Simulation summary

Compound	Space group	System	Method	Remark	⁹¹Zr nuclear quadrupole coupling constant (NQCC) [MHz]	N↑ − N↓ in the atom's Voronoi cell [electrons]
monoclinic ZrO2	P2_1/c	aluminum–lanthanum defect pair (AlZr–LaZr), charge -1, spin 1/2, about C1 symmetry, nucleus: Zr with 7 O at 2.08 to 2.22 Å, 3.1 Å from the atom with the most spin	r2SCAN on HSE06 geometries	this charge is never the stable one	-22.0	-0.005